Computed values

the reaction Ru(cymene)(chd)* → Ru(cyclo[C(C(CH3)2)CHCHC(CH3)CHCH])(chd)* + H* on Ru(0001) precovered with 7.5 O per nm², 1.59 nm² cell, chd: 1,3-cyclohexadiene, cymene: p-cymene
functional: RPBE//rev-vdW-DF2
remark: includes a transfer of charge that depends on the cell, and is probably overstated
activation energy from the adsorbed reactant: 1.34 eV

reaction Rh(hfac)(CO)2* → Rh(CF3C(O)CC(CF3)O)(CO)2* + H* on Rh(100), hfac: hexafluoroacetylacetonate
functional: RPBE//rev-vdW-DF2
activation energy from the adsorbed reactant: 1.21 eV
E_TS relative to the gas-phase reactant: -0.15 eV

dissociation of adsorbed Ni(CH2CHCH2)2 into adsorbed Ni(CH2CHCH2)(CH2CHCH) and H on Ni/Si-terminated NiSi(111) with 5.2 preadsorbed I atoms per nm², slab area 1.16 × 10⁻¹⁴ cm² per cell
functional: rev-vdW-DF2
remark: this method missed its lab check on clean surfaces' barriers; the layer rearranges into a higher form than its reference, and a lower one may exist
activation energy from the adsorbed reactant: 1.04 eV
E_TS relative to the gas-phase reactant: 0.05 eV
E_TS(covered) − E_TS(clean), both relative to the gas phase: 2.04 eV

Zn(C2H5)2(ads) → Zn(C2H5)(ads) + C2H5(ads) on Br-covered Mo(110), initial Br coverage 5.3 atoms nm⁻², slab area 1.12 × 10⁻¹⁴ cm² per cell
functional: r²SCAN+rVV10//rev-vdW-DF2
remark: the same calculation in rev-vdW-DF2 missed its lab check on clean surfaces' barriers; the layer rearranges into a higher form than its reference, and a lower one may exist
activation energy from the adsorbed reactant: 0.15 eV
E_TS relative to the gas-phase reactant: -1.32 eV
E_TS(covered) − E_TS(clean), both relative to the gas phase: 0.60 eV

decomposition of surface-bound CH2CHCHCH to surface-bound CH2CHCCH and hydrogen adatom on Ir(100)
functional: rev-vdW-DF2
remark: this method missed its lab check
activation energy from the adsorbed reactant: 0.36 eV

reaction CNH2* → NH2* + C* on Al/Cu-terminated η2-CuAl(001) (axes b < c < a)
functional: r²SCAN+rVV10//rev-vdW-DF2
remark: the same calculation in rev-vdW-DF2 missed its lab check
activation energy from the adsorbed reactant: 0.81 eV

SiH3CH3* → CH3* + SiH3* on Si-terminated CoSi2(111) with 1.8 PF3 nm⁻² preadsorbed, slab area 1.12 × 10⁻¹⁴ cm² per cell
functional: optB88-vdW//rev-vdW-DF2
remark: the same calculation in rev-vdW-DF2 missed its lab check on clean surfaces' barriers
activation energy from the adsorbed reactant: 1.74 eV
reverse barrier referenced to the products adsorbed separately: 2.21 eV
E_TS relative to the gas-phase reactant: 1.31 eV
E_TS(covered) − E_TS(clean), both relative to the gas phase: -0.14 eV

reaction Al(N(CH3)2)3* → Al(N(CH3)2)2* + N(CH3)2* on Al/Ni-terminated NiAl(110) precovered with 2.4 Me-amd per nm², 1.64 nm² cell, Me-amd: N,N'-dimethylacetamidinate
functional: r²SCAN+rVV10//rev-vdW-DF2
remark: the same calculation in rev-vdW-DF2 missed its lab check on clean surfaces' barriers; the saddle has no imaginary mode on a rigid slab
activation energy from the adsorbed reactant: 0.90 eV
E_TS(covered) − E_TS(clean), both relative to the gas phase: 1.05 eV

the reaction SiH3CH3* → CH3* + SiH3* on Mo/Si-terminated tetragonal MoSi2(110)
functional: optB88-vdW//rev-vdW-DF2
remark: the same calculation in rev-vdW-DF2 missed its lab check
activation energy from the adsorbed reactant: 1.12 eV
E_TS relative to the gas-phase reactant: -0.10 eV

elementary step cyclo[CCHCHCHCH]* → cyclo[CCCHCHCH]* + H* on D0₂₃-type ZrAl3(110) with Al termination
functional: rev-vdW-DF2
remark: this method missed its lab check
activation energy from the adsorbed reactant: 0.97 eV